Computed values

Formula, Symmetry, System, Theory, Result
ordered Hf0.5Zr0.5O2, P2_1, Zr 3d5/2, HSE06 hybrid DFT, core-level binding energy referenced to the VBM 178.13 eV
cubic ZrV2O7, Pa-3, "O 1s, reference: IrO2, in space group 136", r2SCAN meta-GGA, core-level binding energy referenced to the VBM 527.81 eV; BE shift -2.19 eV; initial-state BE shift -3.50 eV; core-hole screening contribution to the binding energy shift 1.31 eV
α-ZnP2, P4_32_12, Zn 2p3/2, HSE06 hybrid DFT, core-level binding energy referenced to the VBM 1018.16 eV
Ba2ZrTiO6, Fm-3m, "Ba 3d core level, reference: barium, in space group 229", r2SCAN meta-GGA, core-level binding energy referenced to the VBM 777.61 eV; BE shift -2.89 eV; initial-state BE shift -4.64 eV; core-hole screening contribution to the binding energy shift 1.75 eV